Calculated properties

At the GW (G0W0 from r2SCAN) level, AgAl3As2Te2 (P-4m2) shows a calculated energy band gap of 1.87 eV. At the DFT-HSE06 level, K2Cu2HfTe4 (C2/m) shows a calculated band gap with SOC of 0.00 eV.